First-principles data

[ωB97X-D3(BJ)] exchange reaction ReCl5(g) + AlH(CH3)2(g) → ReHCl4(g) + Al(CH3)2Cl(g): entropy of reaction at 298 K and 1 bar = 18.6 J/(mol K), ZPE correction to ΔH_rxn = 4.9 kJ mol⁻¹
[ωB97X-D3(BJ)] gas-phase oxidative addition Cu(hfac) + SiH2Cl2 → CuH(SiHCl2)(hfac), hfac: hexafluoroacetylacetonate (remark: a species has a lower, rearranged form; a species is a high-lying triplet, not what would really form): entropy of reaction at 298 K and 1 bar = -145.3 J/(mol K), ZPE correction to ΔH_rxn = -4.2 kJ mol⁻¹
[ωB97X-D3(BJ)] gas-phase abstraction Cu(P(CH3)3)Cp + OH → Cu(P(CH2)(CH3)2)Cp + H2O: entropy of reaction at 298 K and 1 bar = 20.4 J/(mol K), ZPE correction to ΔH_rxn = -3.5 kJ mol⁻¹
[ωB97X-D3(BJ)] gas-phase conversion of MoCl4 to Mo(OOH)Cl3 via protonolysis by H2O2 with release of HCl: entropy of reaction at 298 K and 1 bar = -6.3 J/(mol K), ZPE correction to ΔH_rxn = -8.4 kJ mol⁻¹
[ωB97X-D3(BJ)] gas-phase abstraction Si(CH3)3(N(CH3)2) + NH2 → Si(CH2)(CH3)2(N(CH3)2) + NH3: entropy of reaction at 298 K and 1 bar = 5.4 J/(mol K), ZPE correction to ΔH_rxn = 4.3 kJ mol⁻¹
[ωB97X-D3(BJ)] the gas-phase protolysis Rh(NH2)3F3 + NH3 → Rh(NH2)4F2 + HF (remark: spin-contaminated): entropy of reaction at 298 K and 1 bar = -24.3 J/(mol K), ZPE correction to ΔH_rxn = 1.3 kJ mol⁻¹
[ωB97X-D3(BJ)] gas-phase abstraction reaction of MoO2Cl2 with GeH3 to give MoO2Cl and GeH3Cl: entropy of reaction at 298 K and 1 bar = 17.7 J/(mol K), ZPE correction to ΔH_rxn = 5.7 kJ mol⁻¹
[ωB97X-D3(BJ)] homogeneous gas-phase silylation step GeH4 + SiH2Cl2 → GeH3SiHCl2 + H2: entropy of reaction at 298 K and 1 bar = -9.8 J/(mol K), ZPE correction to ΔH_rxn = -11.5 kJ mol⁻¹
[ωB97X-D3(BJ)] exchange reaction GeH3Cl(g) + BH3(g) → GeH4(g) + BH2Cl(g): entropy of reaction at 298 K and 1 bar = -0.4 J/(mol K), ZPE correction to ΔH_rxn = 0.2 kJ mol⁻¹
[ωB97X-D3(BJ)] exchange reaction AlH(CH3)2(g) + SiH4(g) → AlH2(CH3)(g) + SiH3CH3(g): entropy of reaction at 298 K and 1 bar = 3.4 J/(mol K), ZPE correction to ΔH_rxn = 2.0 kJ mol⁻¹
[ωB97X-D3(BJ)] gas-phase insertion reaction of GeH2 with TiF4 giving Ti(GeH2F)F3 (remark: the bond is only partly broken in the product): entropy of reaction at 298 K and 1 bar = -137.9 J/(mol K), ZPE correction to ΔH_rxn = 12.4 kJ mol⁻¹
[ωB97X-D3(BJ)] gas-phase oxidative addition of Cl2 to PtCl2(CO) to form PtCl4(CO): entropy of reaction at 298 K and 1 bar = -149.4 J/(mol K), ZPE correction to ΔH_rxn = 4.2 kJ mol⁻¹
[ωB97X-D3(BJ)] gas-phase insertion reaction of GeH2 with AlCl3 giving Al(GeH2Cl)Cl2 (remark: the bond is only partly broken in the product): entropy of reaction at 298 K and 1 bar = -146.5 J/(mol K), ZPE correction to ΔH_rxn = 13.0 kJ mol⁻¹
[ωB97X-D3(BJ)] gas-phase protolysis Ni(Me-amd)2 + N2H4 → Ni(Me-amd)(NH2NH) + HMe-amd, HMe-amd: N,N'-dimethylacetamidine, Me-amd: N,N'-dimethylacetamidinate: entropy of reaction at 298 K and 1 bar = 23.8 J/(mol K), ZPE correction to ΔH_rxn = 3.6 kJ mol⁻¹
[ωB97X-D3(BJ)] gas-phase ligand exchange Ni(Me-amd)2 + BH3 → NiH(Me-amd) + BH2N(C(CH3)(NCH3))(CH3), Me-amd: N,N'-dimethylacetamidinate: entropy of reaction at 298 K and 1 bar = 62.7 J/(mol K), ZPE correction to ΔH_rxn = 2.9 kJ mol⁻¹
[ωB97X-D3(BJ)] the gas-phase protolysis AlH(CH3)2 + CH3CH2OH → AlH(CH3CH2O)(CH3) + CH4: entropy of reaction at 298 K and 1 bar = -28.5 J/(mol K), ZPE correction to ΔH_rxn = 1.4 kJ mol⁻¹
[ωB97X-D3(BJ)] gas-phase protolysis Cu(dmap)2 + (CH3)2NNH2 → Cu(CH3N(CH3)NH)(dmap) + Hdmap, Hdmap: 1-dimethylamino-2-propanol, dmap: 1-dimethylamino-2-propoxide: entropy of reaction at 298 K and 1 bar = 36.6 J/(mol K), ZPE correction to ΔH_rxn = -5.3 kJ mol⁻¹
[ωB97X-D3(BJ)] gas-phase conversion of MoI4 to MoClI3 via protonolysis by HCl with release of HI: entropy of reaction at 298 K and 1 bar = 18.3 J/(mol K), ZPE correction to ΔH_rxn = -2.1 kJ mol⁻¹
[ωB97X-D3(BJ)] gas-phase protolysis Ir(acac)3 + HI → Ir(acac)2I + Hacac, Hacac: acetylacetone (enol), acac: acetylacetonate: entropy of reaction at 298 K and 1 bar = 54.9 J/(mol K), ZPE correction to ΔH_rxn = 10.6 kJ mol⁻¹